1. rhombohedral Sc₂InS [R3m, no. 160], (11-20) slab, 5.3 Å film: rev-vdW-DF2 E_vac − EF 3.6 eV